Computed values

According to r2SCAN, CaTi2O4-type MgAl$_{2}$O$_{4}$ has a rms displacement along one axis at 298 K (Mg) of 0.077 Å, a rms displacement along one axis at 298 K (Al) of 0.056 Å and a rms displacement along one axis at 298 K (O) of 0.061 Å.

According to r²SCAN + SOC, WMo$_{3}$Te$_{6}$Se$_{2}$ in P-6m2 (remark: The undoped crystal's own electrons and holes change the coefficient by 10 μV/K or more up to 10¹⁹ per cm³ at 600 K and up to 10²⁰ at 900 K, and the second set's often at heavier doping and lower temperature too. Those values, of which some even have their sign reversed, hang on the gap, and on giving electrons and holes the same relaxation time. r2SCAN usually makes a gap too narrow) has a undoped Seebeck coefficient (a, 300 K) of -280 μV/K, a undoped Seebeck coefficient (a, 600 K) of -181 μV/K and a undoped Seebeck coefficient (a, 900 K) of -142 μV/K.

According to HSE06 + SOC, Ba$_{2}$Cu$_{2}$ThS$_{5}$ in C2/m has a undoped Seebeck coefficient (best conducting, 900 K) of -401 μV/K, a undoped Seebeck coefficient (second, 900 K) of -578 μV/K and a undoped Seebeck coefficient (third, 900 K) of -620 μV/K.

According to r²SCAN + SOC, Rb$_{2}$PtAs$_{2}$ in Cmcm (remark: The undoped crystal's own electrons and holes change the coefficient by 10 μV/K or more up to 10¹⁹ per cm³ at 600 K and up to 10²⁰ at 900 K, and the second set's often at heavier doping and lower temperature too. Those values, of which some even have their sign reversed, hang on the gap, and on giving electrons and holes the same relaxation time. r2SCAN usually makes a gap too narrow. HSE06 gives these bands a gap of 1.15 eV) has a undoped conductivity over relaxation time (300 K) of 0.00016 ×10¹⁸ per Ω m s, a undoped conductivity over relaxation time (600 K) of 0.11 ×10¹⁸ per Ω m s and a undoped conductivity over relaxation time (900 K) of 1.0 ×10¹⁸ per Ω m s.